crystal  symmetry  theory  volume [Å³/atom]
La3Cu2Ag4  C2/m  r2SCAN  24
YAu₄Sn₂  R3̄m  r2SCAN  22
Fe₃Pd₁₂Zn  P4/mmm  r2SCAN  14
ScFeNiGe2  I-4m2  r2SCAN  15
V₂Co₉Ni  P4/mmm  r2SCAN  11
NH4VBr3  P63  r²SCAN+U+rVV10  17
Sc₃Pt₂Au  P4/mmm  r2SCAN  18
Ba₄La₂Cu₆O₁₃  Fmmm  r²SCAN+U  15
YbV2O6  C2/m  r²SCAN+U  12
Ba₂Pd₄InGe  P3̄m1  r2SCAN  25
Cs₂K₂IrO₄  C2/m  r2SCAN  22
Ni₃Si₄  C2/m  r2SCAN  12